Calculated properties

Calculations on the reaction Ir(MeCp)(cod)* → Ir(cod)* + (MeCp)* on Ir(211) precovered with 5.5 H per nm² (1.82 nm² cell, cod: 1,5-cyclooctadiene) with optB88-vdW//rev-vdW-DF2 (remark: the same calculation in rev-vdW-DF2 missed its lab check on clean surfaces' barriers; an adsorbate's ring lies on the surface, and has nearly left its metal) yield an activation energy (E_a) relative to the adsorbed reactant state of 0.02 eV.
Calculations on molybdenum cobalt boride (MoCo2B4) in Immm, #71 (monocrystalline with (111) top facet, current flow in the plane of that facet and normal to [1-10], zero surface specularity) with r²SCAN + a Boltzmann size-effect model (remark: not checked against measurements; its bulk resistivity comes from a calculation that missed its lab check) yield a ρ_film (5 nm, 295 K) of 38.2 μΩ cm, a ρ_film (10 nm, 295 K) of 27.3 μΩ cm and a ρ_film (20 nm, 295 K) of 21.3 μΩ cm.
Calculations on a complex of a hydrogen interstitial and tin on the indium site (H(i)–Sn(In)) in InP (indium(III) phosphide) (ground-state configuration in each charge state) with DD-r²SCAN yield an algebraically smallest eigenvalue of P_ij, the elastic dipole tensor, in the 0 charge state (positive if the crystal expands) of 2.0 eV, a P_2 (q = 0), elastic dipole tensor eigenvalue with P_1 ≤ P_2 ≤ P_3 (positive for expansion) of 2.0 eV and a largest principal value of the elastic dipole tensor in charge state 0 (positive for lattice expansion) of 8.3 eV.
Calculations on the reactant complex of the gas-phase ligand exchange MoH(O)2Cl + AlH3 → MoH2(O)2 + AlH2Cl (singlet) with ωB97X-D3(BJ) yield an Al–Cl distance (bond formed in the reaction) of 3.89 Å and an Al–Cl Mayer BO (bond made in the reaction) of 0.00.
With r²SCAN+rVV10, we obtain for a neutral As atom on Si's site in clean Si(001)-2×1, strained by −1.5% in its plane (computational cell spanning 2.29 nm^2) (remark: a carrier lies partly on the slab's underside; its k-points omit Γ, so the gap may be too wide) a highest occupied level of the slab (with As in the third atomic layer (between the dimer rows), relative to vacuum) of -4.83 eV, a lowest unoccupied level of the slab (with As in the third atomic layer (between the dimer rows), relative to vacuum) of -4.66 eV, a highest occupied level of the slab (with As in the third atomic layer (under a dimer row), relative to vacuum) of -4.87 eV and a lowest unoccupied level of the slab (with As in the third atomic layer (under a dimer row), relative to vacuum) of -4.65 eV.
With r²SCAN+rVV10//rev-vdW-DF2, we obtain for OH adsorbed on a (111) rhodium surface already carrying 1.9 ethylcyclopentadienyl ligands per square nanometer (periodic surface cell of 1.57 square nanometres) (remark: the same calculation in rev-vdW-DF2 missed its lab check on clean surfaces; the slab's lower magnetic state isn't used; the clean surface's cell may differ in width) an adsorption energy penalty vs. the clean surface (positive = weaker binding) of 0.02 eV.
With DD-PBE0 on HSE06 geometries, we obtain for a complex of a vacant gallium site and tellurium on the arsenic site (Va(Ga)–Te(As)) in GaAs (gallium(III) arsenide) (charge -1, spin 1/2, about Cs symmetry, nucleus: As with 4 Ga at 2.45 to 2.47 Å, 4.05 Å from the atom with the most spin) (remark: sensitive to the k-mesh; the isotropic part lacks core polarization) a ⁷⁵As isotropic hfcc of 13.0 MHz and a ⁷⁵As anisotropic hyperfine constant b (A∥ = a + 2b) of 14.4 MHz.
With HSE06 on r²SCAN geometries, we obtain for an O atom (bonded to 4 In; 2.95 Å from the defect) at interstitial H (charge +1; as a hydroxyl; nearest metals Zn at 2.3 Å, Zn at 2.5 Å, In at 2.6 Å, In at 2.8 Å and In at 2.8 Å) in amorphous InGaZnO_x (In/Ga/Zn molar ratio 3/1/1) (remark: such values missed their lab check; a learned potential made the glass; includes a lasting rearrangement of the glass) an electric quadrupole coupling constant C_Q of the O-17 nucleus of 2.07 MHz.
With rev-vdW-DF2//r²SCAN+rVV10, we obtain for H-covered Co(0001) at a coverage of 19.0 H atoms/nm², starting from the clean surface (in-plane supercell area: 0.63 nm2) (remark: its electronic state is in doubt; r2SCAN+rVV10 missed its lab check on level shifts) a work function of 5.08 eV and a ΔWF vs. unmodified surface of -0.16 eV.
With B3LYP-D4/C-PCM, we obtain for the second transition state in the aqueous cleavage of the Si-O bond of SiF3-OTi(OH)3 (a cluster model of a silicate of Ti) by water (helped by H3PO4) (3 further explicit waters, etchant at 1 mol/L, associative path; at this point: H transfer) a r(Si–O_leaving) of 1.639 Å and an imag. freq. (abs. value) of 562 cm⁻¹.
With r²SCAN+rVV10, we obtain for a free-standing (001) film of 6 cation layers cut from antipolar orthorhombic (Pbca) HfO2 (indexed on a 10.0 × 5.2 × 5.0 Å cell, bare, doped with 2 Gd for Hf and 1 O vacancy per 52 Å² cell, dopants in the outermost cation layer) (remark: not checked against measurements) a layer-resolved mean bond-vector change on doping, cation layer 1 from the dopant side of 0.48 Å, a layer-resolved mean bond-vector change on doping, cation layer 2 from the dopant side of 0.13 Å, a layer-resolved mean bond-vector change on doping, cation layer 3 from the dopant side of 0.05 Å, a layer-resolved mean bond-vector change on doping, cation layer 4 from the dopant side of 0.02 Å, a layer-resolved mean bond-vector change on doping, cation layer 5 from the dopant side of 0.01 Å and a layer-resolved mean bond-vector change on doping, cation layer 6 from the dopant side of 0.01 Å.
With harmonic transition-state theory on rev-vdW-DF2, we obtain for the elementary step Si2H6* → SiH3SiH2* + H* on the Cl-precovered (6.3 per nm²) Si-terminated PtSi(011) surface, axes b < a < c (periodic surface cell of 1.58 square nanometres) (remark: this method missed its lab check on clean surfaces' barriers) a log10 k_fwd (s⁻¹) at 200 °C of 6.0, a log10 k_fwd (s⁻¹) at 300 °C of 6.8, a log10 k_fwd (s⁻¹) at 400 °C of 7.4 and a log10(s_r) at 300 °C, with s_r the reactive sticking coefficient without blocking by the layer of -6.5.
With G0W0@ωB97X-D3(BJ)//ωB97X-D3(BJ), we obtain for gaseous GaMe(AsH3) (name: (arsine)(methyl)gallium) an ionization energy of occupied level 1, counted from the highest, degenerate levels grouped of 7.5 eV.
With r²SCAN on HSE06 geometries, we obtain for a complex of zirconium on the aluminum site and silicon on the aluminum site (Zr(Al)–Si(Al)) in α-aluminum oxide (charge -1, spin 1/2, about C1 symmetry, nucleus: Si with 3 O at 1.74 to 1.76 Å, part of the defect, 2.5 Å from the atom with the most spin) (remark: this charge is never the stable one) a N↑ − N↓ in the atom's Voronoi cell of 0.017 electrons.
With ωB97M-V//ωB97X-D3(BJ), we obtain for gaseous V(NtBu)F3 (name: (tert-butylimido)trifluorovanadium) (remark: not checked against measurements) a vertical electron affinity EA_v of 1.30 eV, an adiabatic electron affinity (EA_a) of 2.21 eV and an anion vertical detachment energy of 2.96 eV.
Calculations on an O atom (bonded to 2 In and 1 Zn; 2.68 Å from the defect) at an O vacancy (charge 0; the missing O was bonded to 2 In and 1 Ga; nearest metals In at 1.5 Å, Ga at 1.7 Å, Zn at 2.5 Å, In at 2.7 Å and Ga at 3.0 Å) in amorphous InGaZnO4 with a low mass density of 4.75 g cm⁻³ with LAK on r²SCAN geometries (remark: such values missed their lab check; a learned potential made the glass; includes a lasting rearrangement of the glass) yield an electric quadrupole coupling constant C_Q of the O-17 nucleus of 4.34 MHz.
With DFT (r2SCAN), we obtain for C on S's site in Zn4SeS3 in P-43m (an ordered alloy) a minimum C–S interatomic distance in charge state +3 of 1.77 Å, a distance of the C atom from the lattice site, charge +3 of 2.34 Å, a minimum C–Zn interatomic distance in charge state 0 of 2.06 Å, a distance of the C atom from the lattice site, charge 0 of 0.01 Å, a minimum C–Zn interatomic distance in charge state -1 of 2.00 Å and a distance of the C atom from the lattice site, charge -1 of 0.02 Å.
With r²SCAN+rVV10, we obtain for the etch step (*Si)SiF3 → *SiF + SiF2(g) (SiF2 leaving; once the site has reacted with 2 HF) on Si(110), with one H on each top Si atom (1.25 nm² cell) (remark: may include the relief of strain in an etched pit) a change in perpendicular dipole moment per cell from the starting surface to the end of the step (positive towards the vacuum, any evolved gas removed) of 0.12 e Å.
Calculations on an O atom (bonded to 2 In and 2 Zn; 2.84 Å from the defect) at an O vacancy holding two H (charge 0; as two H on metals; the missing O was bonded to 1 In and 2 Zn; nearest metals Zn at 2.0 Å, In at 2.1 Å, Zn at 2.3 Å, In at 3.4 Å and In at 3.4 Å) in amorphous In-Zn-O with In:Zn = 2:1 with DFT (r2SCAN) (remark: such values missed their lab check; a learned potential made the glass) yield an electric quadrupole coupling constant C_Q of the O-17 nucleus of -2.13 MHz and an EFG tensor asymmetry of 0.72.
Calculations on HF-mediated Si–O bond scission in the SiO2 model cluster Si(OH)3-OSi(OH)3 in water (2 extra explicit H2O, [etchant] = 1 M, associative alternative to the lowest pathway found) with LC-ωPBE-D3(BJ)/SMD//B3LYP-D4 (remark: this method missed its lab check) yield a Gibbs free energy of activation ΔG‡ at 25 °C for the greatest climb from the reactants or any previously reached minimum of 69.6 kJ mol⁻¹.
With PBEsol on HSE06 geometries, we obtain for a complex of a fluorine interstitial and chlorine on the oxygen site (F(i)–Cl(O)) in baddeleyite (zirconium dioxide) (charge +1, spin 1/2, on the O site with 3 Zr at a mean 2.09 Å, about C1 symmetry, nucleus: F with 3 Zr at 2.19 to 2.50 Å, 1 O at 2.40 Å and 1 Cl at 2.49 Å, part of the defect, 3.96 Å from the atom with the most spin) (remark: this charge is never the stable one) a N↑ − N↓ in the atom's Voronoi cell of 0.011 electrons.
With LDA on r²SCAN+rVV10 geometries, we obtain for a substrate-free film of 6 cation layers cut parallel to (10-10) from a wurtzite-type ZnO crystal (P63mc) (unpassivated slab, 2×1 in-plane supercell, 1 Mg in place of Zn per 34 Å², dopants mid-slab) (remark: not checked against measurements) a solution energy (taking up rock-salt MgO and giving off wurtzite ZnO) of 0.258 eV per Mg and a doping-induced change in vacuum-level offset (absolute value) of 0.01 eV.
With optB86b-vdW, we obtain for a bilayer of PtSSe (S-Pt-Se from the bottom) in AbC AcB stacking (sites lettered from the bottom, anions in capitals) (remark: not checked against measurements) a vacuum-aligned VBM (upper-side vacuum) of -4.995 eV and a conduction band edge E_c relative to the vacuum level on the upper side of -4.294 eV.
With ωB97M-V/SMD//B3LYP-D4, we obtain for the first transition state in the aqueous oxidation of the Ge-Si bond of Ge(SiH3)2(OH)-SiH3 (a cluster model of SiGe) by H2O2 with F⁻ (3 further explicit waters, etchant at 1 mol/L, its parts already together, multistep oxidation; at this point: Si-F forms) a Wiberg bond index of the Ge–Si bond to the leaving group of 0.89, an IAO net charge q(Ge) of the central atom of 0.27 e and an IAO partial charge of the leaving silicon atom of 0.53 e.